DFT results

hexagonal SiC (P63mc, No. 186), WZ, [0001] tension, other σij = 0 | DFT-r2SCAN | E (small strain) 571 GPa
cubic Pd (Fm-3m, No. 225), tensile loading in the [111] direction, uniaxial stress state | DFT-r2SCAN (remark: a lower, probably false magnetic state was set aside) | E (small strain) 162 GPa
cubic InAs (F-43m, No. 216), tensile loading in the [221] direction, uniaxial stress state | DFT-r2SCAN | E (small strain) 86 GPa
cubic Ag (Fm-3m, No. 225), tensile loading in the [111] direction, uniaxial stress state | DFT-r2SCAN | E (small strain) 110 GPa